First-principles data

PBE+D3(BJ) gives the zirconium tin chloride ZrSnCl8 in P2 (remark: doubtful) a reciprocal of the direction-averaged inverse hole effective mass of 2.507 m0.
LDA predicts that 2H-MoTe2 in P63/mmc (+1.5% biaxial strain in the (0001) plane, other dimensions held) has a reciprocal of the direction-averaged inverse hole effective mass of 1.350 m0.
vdW-DF-C09 gives PbSnSSe in Amm2 (+0.8% uniaxial strain parallel to [100]) a reciprocal of the direction-averaged inverse hole effective mass of 0.128 m0, an E(ε) − E(0) of 0.306 meV/atom and a stress along the uniaxial loading direction (positive for tension) of 0.447 GPa.
GGA-PBE gives Zr3Ti2O10 in I4/mmm (remark: doubtful) a reciprocal of the direction-averaged inverse hole effective mass of 0.651 m0.